| crystal | space group | case | functional | remark | surface energy [J/m²] |
|---|---|---|---|---|---|
| NaLiPtSn | F-43m | (331) surface | r2SCAN meta-GGA | - | 0.6 |
| ScAlN₂ | R-3m | (10-14) surface | r2SCAN meta-GGA | - | 1.3 |
| ZrSnSe₃ | Pnma | (001) surface | r²SCAN+rVV10 | - | 0.2 |
| PoOBr₂ | P2₁/m | (102) surface | r²SCAN+rVV10 | - | 0.2 |
| MgTiO₂ | P6₃/mmc | (10-11) surface | r2SCAN meta-GGA | may be polar | 1.7 |
| brucite-type Cd(OH)₂ | - | (0001) surface | r²SCAN+rVV10 | - | 0.3 |
| BaPt | P6₃/mmc | (10-10) surface | r²SCAN+rVV10 | - | 0.7 |
| Hg3In3As4Se2 | P-4m2 | (001) surface | DFT (PBE) | - | 0.1 |
| ThRu | Pm-3m | (110) surface | DFT (PBE) | - | 1.0 |
| Sr2Pt2Cd | Immm | (011) surface | r2SCAN meta-GGA | - | 0.8 |
| BaRuO5 | R32 | (01-12) surface | r²SCAN+rVV10 | - | 0.3 |
| BaSn₂H | P3m1 | (11-20) surface | r²SCAN+rVV10 | - | 0.4 |
| BaNiN | Pbcm | (120) surface | r2SCAN meta-GGA | - | 0.8 |
| HfV₂C | P4/nmm | (001) surface | r²SCAN+rVV10 | - | 2.4 |
| CaBe2Ge2-type BaPt₂As₂ | - | (112) surface | r2SCAN meta-GGA | - | 0.6 |
| cubic Laves phase SrPd₂ | - | (100) surface | r2SCAN meta-GGA | - | 1.1 |
| MoP₂ | C2/m | (20-1) surface | r2SCAN meta-GGA | - | 1.2 |
| ScOF | Fddd | (210) surface | r2SCAN meta-GGA | - | 0.8 |
| Ba₁₃Pd₂Pt₅ | C2/m | (100) surface | r²SCAN+rVV10 | - | 0.3 |
| CrB-type VB | Cmcm | (131) surface | DFT (PBE) | - | 3.7 |
| WBe₁₂ | I4/mmm | (110) surface | r2SCAN meta-GGA | - | 2.5 |
| NaTl₃OBr₂ | Imm2 | (051) surface | rev-vdW-DF2 | - | 0.1 |
| KNb₃O₃ | Pm-3m | (211) surface, another termination | r2SCAN meta-GGA | - | 0.0 |
| La2LuMg | Fm-3m | (100) surface | r2SCAN meta-GGA | - | 0.9 |
| cubic perovskite TlMgF₃ | - | (210) surface | r2SCAN meta-GGA | - | 0.6 |
| ScW₂ | Fd-3m | (100) surface | r2SCAN meta-GGA | - | 2.7 |
| theta-CuAl₂ | I4/mcm | (211) surface | r2SCAN meta-GGA | - | 1.2 |
| CaLuPt₂ | Fm-3m | (331) surface | r2SCAN meta-GGA | - | 1.1 |
| LaY | P-6m2 | (10-11) surface | DFT (PBE) | - | 0.8 |
| BaLa₂Cu₆ | P6/mmm | (0001) surface | r2SCAN meta-GGA | - | 0.8 |
| CsInZr₂O₆ | C2/m | (010) surface, another termination | r²SCAN+rVV10 | may be polar | 1.3 |
| LaBO3 | Pnma | (211) surface | r²SCAN+rVV10 | - | 1.1 |